{"compound": "m-HfO₂", "system": "pair made of nitrogen replacing oxygen and hydrogen at an interstitial site, charge +2, on the O site with 3 Hf at 2.04 to 2.14 Å, atom: O with 1 N at 1.49 Å and 3 Hf at 2.21 to 2.26 Å, 1.5 Å from the defect", "method": "r²SCAN", "net Bader charge on O in the ground state [e]": -0.91, "defect-induced change in the Bader charge on oxygen [e]": 0.38}